DFT results

hexagonal CoMnGe (space group #194) by LDA → formation enthalpy -0.19 eV atom⁻¹
Tl2PtCl6 (space group Fm-3m) by WC → formation enthalpy -1.03 eV atom⁻¹
TaTi2Al4 (space group I4/mmm) by r²SCAN+SOC → formation enthalpy -0.31 eV atom⁻¹
Zn3S2Te (space group #44) by PET-OMAD-S (machine-learned potential) → formation enthalpy -0.65 eV atom⁻¹
BeMgGe2P4 (space group #82) by LAK (remark: doubtful: it includes the strain energy of another functional's geometry) → formation enthalpy -0.33 eV atom⁻¹
Sc-Fe-Ru compound Sc4Fe3Ru (space group #229) by MACE-MPA-0 (machine-learned potential) → formation enthalpy -0.15 eV atom⁻¹
BaGaBi (space group P3m1) by MS2 → formation enthalpy -0.64 eV atom⁻¹
Rb2V2BrCl5 (space group Amm2) by LDA (remark: not the ground state; doubtful: it includes the strain energy of another functional's geometry) → formation enthalpy -1.72 eV atom⁻¹
Li-Au-Zn-Al compound LiAu2ZnAl (space group #156) by PBEsol → formation enthalpy -0.41 eV atom⁻¹
cubic double perovskite strontium aluminum niobate by r2SCAN → formation enthalpy -3.30 eV atom⁻¹
CaBi2 (space group Cmcm) by PBEsol → formation enthalpy -0.59 eV atom⁻¹
InCd2LiTe2Se2 (space group #42) by AM05 → formation enthalpy -0.60 eV atom⁻¹
Sn2ZrS3Se3 (space group #156) by r²SCAN+D3(BJ) → formation enthalpy -0.91 eV atom⁻¹
Ag4SrSb2 (space group R-3m) by r²SCAN+SOC → formation enthalpy -0.36 eV atom⁻¹
La6Sb3Se2S (space group C2/m) by r2SCAN → formation enthalpy -1.90 eV atom⁻¹
Au3PO4 (space group #164) by r2SCAN (remark: doubtful: it includes the strain energy of another functional's geometry) → formation enthalpy -0.80 eV atom⁻¹